We ran PBEsol on orthorhombic Nb4Ta4SiCN4 in C222 ((001)-plane biaxial strain: -3%) and found that its lattice parameter a is 6.118 angstrom, its b-axis lattice constant is 8.588 angstrom, its unit-cell parameter c is 6.576 angstrom, its volumetric mass density is 11.45 g/cc, its mean nearest-neighbour distance is 2.103 angstrom and its distance from carbon to the closest atom in its first coordination shell is 2.096 angstrom.